Task: estimate the r²SCAN+rVV10 result for the tetragonal HfSe (100) surface [I41md] (7.0 Å film).
Answer: E_vac − EF 4.4 eV

Q: What does LDA give for the (110) surface of BaHg2 [Imma] (10.8 Å film)?
A: The DOS near EF (about ±0.2 eV) is 0.775 states/eV per atom.